Within rev-vdW-DF2, CHC* → CH* + C* on the Mo/N-terminated β-Mo₂N(001) surface (remark: the saddle has no imaginary mode on a rigid slab; a much lower path may exist) is found to have a TS bond distance of the cleaving C–C bond of 2.00 angstrom, a net atomic Bader charges summed over the adsorbate in the transition state of -1.08 e and a ΔZPE‡ (forward) of -0.02 eV. An O atom (bonded to 1 Ga and 3 Zn at 1.87 to 2.19 Å) in amorphous InGaZnO₄ (a-InGaZnO₄) (defect-free, quenched sample 8) was studied in LAK on r2SCAN geometries (remark: such values missed their lab check; a learned potential made the glass), where its nuclear quadrupole coupling constant C_Q of ¹⁷O equals 3.34 MHz. Within r2SCAN on HSE06 geometries, a Co interstitial in monoclinic HfO₂ (charge 0, spin 1/2, about C1 symmetry, nucleus: O with 1 Co at 1.98 Å and 4 Hf at 2.17 to 2.32 Å, 1.98 Å from the atom with the most spin) (remark: in a test radical the isotropic part was over 25% off the all-electron value) is found to have a ¹⁷O isotropic hyperfine coupling constant of -10.7 MHz and an anisotropic part b of the ¹⁷O hyperfine interaction (A∥ = a_iso + 2b) of -1.19 MHz. Within transition-state theory on ωB97M-V//r2SCAN+rVV10, the reaction [C2H3O2]* + MoOF4 → F* + [C2H3O2]MoOF3 at a full inhibitor layer of acetic acid (bound by AcOH + OH* → C2H3O2* + H2O; 3.4 per nm²) on a-SiO₂ (4.1 OH/nm²) (1.45 nm² cell, gas at 10 Pa) (remark: not checked against measurements; one patch of a glass that a learned potential made; the slab has a lower form; with estimated vibrations) is found to have an Arrhenius-form activation energy for release of the gaseous product from the surface at 400 °C of 0.92 eV and a log10 of the rate coefficient for desorption of the gaseous product in s⁻¹ at 400 °C of 12.4. Within B2GP-PLYP-D3(BJ)//ωB97X-D3(BJ), the gas-phase ion-pair formation e⁻ + 1-C4H8 → CH3CHCHCH2⁺ + H⁻ + e⁻ (parent molecule: 1-butene) (remark: not checked against measurements) is found to have a thermochemical threshold E_th(0 K) of 10.27 eV. Within harmonic transition-state theory on r2SCAN+rVV10//rev-vdW-DF2, the reaction Si2H6* → SiH3SiH2* + H* on Ir(111) precovered with 3.1 acac per nm² (1.61 nm² cell, acac: acetylacetonate) (remark: the same calculation in rev-vdW-DF2 missed its lab check on clean surfaces' barriers; the layer has a lower arrangement that the search missed; the barrier may be too high, as the path starts above the reactants' lowest state; the layer rearranges into a higher form than its reference, and a lower one may exist; the search may have missed a lower arrangement of the layer; the saddle is mainly another motion than the bond's breaking) is found to have a log10 γ (reaction probability per gas-phase collision with the surface, no blocking by the layer, 300 °C) of -4.6. the reaction in which aqueous peracetic acid oxidizes the germanium–hydrogen bond of the Ge(SiH₃)F₂-H cluster model for SiGe (3 further explicit waters, etchant at 1 mol/L, multistep oxidation) was studied in ωB97M-V/C-PCM//B3LYP-D4 (remark: this method missed its lab check; in ωB97M-V/SMD it lies below a neighboring minimum, so is no barrier from that side), where its Gibbs free energy of the first transition state (Ge-O bond formation and H transfer) relative to the separated reactants at 25 °C equals 32.9 kJ mol⁻¹. Within r2SCAN, a substitutional nitrogen impurity (N_O) in an amorphous oxide of In and Zn in the atomic ratio 5:1 (charge -1, as a nitride ion, with N bonded to Zn at 1.93 Å, In at 2.24 Å, In at 2.34 Å, In at 2.36 Å, In at 2.39 Å) (remark: a learned potential made the glass) is found to have a highest local vibrational mode frequency of the defect (harmonic, frozen host) of 565 cm^-1 and a Bader charge on that N atom of -1.54 e. Within scalar-relativistic ωB97M-V, the Be–Pt pair (neutral atoms, isolated) (lowest electronic state found, relative to the separate atoms) (remark: not checked against measurements) is found to have an interaction potential at an internuclear distance of 0.15 Å of 9052.8 eV, an interaction potential at an internuclear distance of 0.2 Å of 4996.4 eV, an interaction potential at an internuclear distance of 0.25 Å of 3060.3 eV, an interaction potential at an internuclear distance of 0.3 Å of 2010.5 eV, an interaction potential at an internuclear distance of 0.35 Å of 1371.1 eV and an interaction potential at an internuclear distance of 0.4 Å of 957.4 eV. the gas-phase ion-pair formation e⁻ + nPrOH → CH3CH2CH2O⁺ (rearranged) + H⁻ + e⁻ (parent molecule: 1-propanol) was studied in ωB97M-V//ωB97X-D3(BJ) (remark: not checked against measurements), where its thermochemical threshold E_th(0 K) equals 9.66 eV. Within r2SCAN+rVV10//rev-vdW-DF2, SiN(C(CH₃)(NCH₃))(CH₃)* → Me-amd* + Si* on Ru(101̄5) (Me-amd: N,N'-dimethylacetamidinate) (remark: the same calculation in rev-vdW-DF2 missed its lab check) is found to have an activation energy from the adsorbed reactant of 0.53 eV. Al(C₂H₅)₂(acac) on Al/Ni-terminated NiAl(110) (acac: acetylacetonate) was studied in detailed balance with unit sticking on optB88-vdW//rev-vdW-DF2 (remark: the same calculation in rev-vdW-DF2 missed its lab check on binding energies), where its log10 k_des (s⁻¹) at 200 °C equals 8.9, its log10 k_des (s⁻¹) at 300 °C equals 11.0 and its log10 k_des (s⁻¹) at 400 °C equals 12.4. wurtzite Al0.75Sc0.25N with Zn on 8.33% of the cation sites and Hf on 8.33% of the cation sites (stress-free, one quasi-random Al28Sc12Hf4Zn4N48 cell) was studied in HSE06 (remark: the same calculation in r2SCAN+rVV10 missed its lab check), where its basal-plane high-frequency permittivity ε_∞,11, 3 ∥ c equals 4.91 and its electronic dielectric constant along [0001] equals 5.18. an adlayer of dmbd on Ru/Si-terminated CsCl-type RuSi(110) (1.7 nm² cell, dmbd: 2,3-dimethylbutadiene) was studied in r2SCAN+rVV10//rev-vdW-DF2 (remark: not checked against measurements; a forced packing, past saturation), where its ΔE_ads per adsorbate (mean, 2.9 nm^-2, negative = exothermic) equals -0.79 eV and its ΔE_ads per adsorbate (mean, 4.1 nm^-2, negative = exothermic) equals -0.15 eV. Within r2SCAN+rVV10, rutile TiO2 with 2 Al for Ti and 1 O vacancy in 8 formula units (lowest arrangement found, (100) film at +2% biaxial strain, space group P1, the ideal rutile cell's axes) (remark: not checked against measurements) is found to have an a of 4.431 angstrom, a lattice constant b of 4.625 angstrom, a c of 3.013 angstrom, a V/f.u. of 30.86 Å^3 and a largest deviation of α, β or γ from 90° of 1.9 deg. Within r2SCAN, a Zn atom (bonded to 4 O; 2.39 Å from the defect) at interstitial H (charge -1; as a hydroxyl; nearest metals Zn at 2.4 Å, Zn at 2.4 Å, Zn at 2.6 Å, Zn at 2.6 Å and Zn at 2.7 Å) in amorphous oxide of Ga and Zn in the atomic ratio 1:5 (remark: such values missed their lab check; a learned potential made the glass; metals trap two of the electrons, and in HSE06 such forms are almost never as stable as charge +1; includes a lasting rearrangement of the glass) is found to have a nuclear quadrupole coupling constant C_Q of ⁶⁷Zn of -14.6 MHz and an EFG tensor asymmetry of 0.66. an adlayer of atomic I on Al/Ir-terminated IrAl(110) (1.02 nm² cell) was studied in rev-vdW-DF2 (remark: not checked against measurements), where its E_form per adsorbate (mean, 6.8 nm⁻², I2(g) reference) equals -1.47 eV, its E_form per adsorbate (mean, 7.8 nm⁻², I2(g) reference) equals -1.32 eV and its E_form per adsorbate (mean, 8.8 nm⁻², I2(g) reference) equals -1.03 eV. Cl adsorbed on clean GaAs(110), coverage 3.0 nm⁻² (1.35 nm² cell) was studied in RPBE//r2SCAN+rVV10 (remark: a rebuilt layer, which a real surface needn't reach; r2SCAN+rVV10 missed its lab check on level shifts), where its surface-modification-induced change in vacuum level relative to the electrostatic potential at the slab center equals 0.63 eV. the surface step MoF₅* + Si* ⟶ MoF₄* + SiF* on tetragonal MoSi₂(112) terminated by Si was studied in r2SCAN+rVV10//rev-vdW-DF2 (remark: this method puts whole depositions too far uphill; the surface itself rearranges), where its surface reaction energy ΔE, each adsorbate in its own cell equals -0.37 eV. the gas-phase reaction Mg(dmamp)2 → Mg(dmamp) + dmamp (dmamp: 1-dimethylamino-2-methyl-2-propoxo) was studied in ωB97M-V//PBE0-D3(BJ) (remark: not checked against measurements), where its BDE_298 equals 499.8 kJ mol⁻¹, its Gibbs free energy of reaction at 298 K and 1 bar equals 432 kJ mol⁻¹, its Gibbs free energy of reaction at 500 K and 1 bar equals 383 kJ mol⁻¹ and its Gibbs free energy of reaction at 700 K and 1 bar equals 334 kJ mol⁻¹. Within ωB97M-V without VV10//ωB97X-D3(BJ), gaseous Ti(SiH3)(OMe)3 (name: trimethoxo(silyl)titanium) is found to have a magnitude of the dipole moment of 3.16 D. Within r2SCAN+rVV10//rev-vdW-DF2, the reaction Al(CH3)2Cl* → Al(CH3)Cl* + CH3* on Mo(321) (remark: this method puts whole depositions too far uphill) is found to have a surface reaction energy ΔE, each adsorbate in its own cell of -0.63 eV. Within optB88-vdW//r2SCAN+rVV10, the reaction N-H* + MoO2Br2 → N-MoO2Br* + HBr at a full inhibitor layer of acetic acid (bound by AcOH + NH2* → C2H3O2* + NH3; 4.3 per nm²) on amorphous Si3N4 with 4.3 NH2 and 4.3 NH per nm² (1.16 nm² cell) (remark: not checked against measurements; its edge-sharing tetrahedra may be unusually reactive; one patch of a glass that a learned potential made; the slab has a lower form) is found to have an apparent barrier (transition state vs. separated reactants) of 0.49 eV, an activation energy from the adsorbed state of 1.50 eV, a change in transition-state energy due to the inhibitor (inhibited − uninhibited, most favorable site on each) of 1.39 eV, a ΔE_r for forming the adsorbed products from the non-interacting reactants of -0.07 eV and an overall energy change of reaction from isolated reactants to isolated products of -0.08 eV. B at a substitutional site in diamond-cubic Ge in Fd3̄m (charge -1, no free-carrier scattering, 1e20 defects/cm³) was studied in r2SCAN + T-matrix and Boltzmann transport (remark: this method missed its lab check on dopants that give free carriers), where its mean phonon-defect scattering rate τ⁻¹ at a frequency of 0.5 THz equals 0.0099 ns⁻¹, its mean phonon-defect scattering rate τ⁻¹ at a frequency of 1 THz equals 0.17 ns⁻¹, its mean phonon-defect scattering rate τ⁻¹ at a frequency of 1.5 THz equals 1.2 ns⁻¹, its mean phonon-defect scattering rate τ⁻¹ at a frequency of 2 THz equals 9.7 ns⁻¹, its mean phonon-defect scattering rate τ⁻¹ at a frequency of 3 THz equals 60 ns⁻¹ and its mean phonon-defect scattering rate τ⁻¹ at a frequency of 4 THz equals 80 ns⁻¹.